First-principles data

Calculations on the (001) facet of B20 CoSi (space group P2_13, No. 198) (slab thickness = 8.9 Å) with optB86b-vdW yield a work function of 4.70 eV. Measurements on CoSi (P213) find a work function of 4.87 eV (polycrystal). Calculations on ordered Si0.5Ge0.5 (space group Pmma, No. 51) with PBE+rVV10L yield a calculated band gap of 0.32 eV. In the lab, Si0.5Ge0.5 (alloy, amorphous) shows an optical gap of 1.45 eV (film, hydrogenated a-Si,Ge:H, about 50 at.% Ge, glow discharge, Tauc plot). Calculations on a nanosheet of 3R-WS2 (1 layer thick) with r2SCAN+rVV10 yield a calculated smallest direct gap of 2.062 eV. As measured, bulk WS2 (3R, R3m) has a smallest direct gap of 2.06 eV (77 K, A exciton transition energy, exciton binding not added). With GGA-PBEsol, we obtain for the (100) surface of Sc2InN3 (space group P21/m) (5.5 Å film) a surface energy of 2.43 J/m². With GGA-PBEsol, we obtain for AgIn (space group P3m1, No. 156) (remark: doubtful) a density of states within about 0.2 eV of the Fermi level of 0.312 states/eV per atom. With DFT-LDA, we obtain for a nanosheet of PtS2 (space group P-3m1, No. 164) (number of layers: 5) an ionization energy of 5.45 eV. With GGA-PBE, we obtain for the (010) surface of PdSe2 (space group Pa-3) (12.5 Å film) a density of states within about 0.2 eV of the Fermi level of 0.470 states/eV per atom. With GGA-PBEsol, we obtain for the (11-20) facet of HfSiC2 (space group P3m1, No. 156) (slab thickness = 8.3 Å) an electron affinity of 2.65 eV. Calculations on a substitutional Sn impurity at the Mn site in rutile MnO2 (1 of 8 replaced) with AM05 (remark: doubtful: it includes the strain energy of another functional's geometry) yield a substitution energy of 0.85 eV. Calculations on ordered Si0.3125Ge0.6875 (space group Pm, No. 6) with r2SCAN+rVV10 yield a volume of 21.8 Å³ per atom. With GGA-PBEsol, we obtain for Ge3Si2C (space group Cm, No. 8) a density of states within about 0.4 eV of the Fermi level of 0.117 states/eV per atom. Calculations on BaPbSn2O6 (space group Fm-3m) with GGA-PBE yield an electron effective mass of 0.19 electron masses. With GGA-PBEsol, we obtain for the (10-10) surface of CoNi2Si6 (space group P-3m1) (13.1 Å film) a surface energy of 1.81 J/m². Calculations on a neutral Ni antisite on the Mn site (next to 8 Ni and 4 Pt) in Mn2Pt3Ni3 (space group P4mm, No. 99) (relative to the pure elements, supercell of 32 atoms) with MACE-MPA-0 (machine-learned potential) yield a formation energy of 0.92 eV. Calculations on a neutral O vacancy in stishovite (SiO2) (Si-rich case, periodic cell with 24 atoms) with PBE+D3 (remark: doubtful: it includes the strain energy of another functional's geometry) yield a formation energy of 2.35 eV. With HSE06+D4, we obtain for the (11-20) facet of ordered Mg0.5Zn0.5Se (space group P3m1, No. 156) (slab thickness = 8.3 Å) a calculated band gap of 3.34 eV.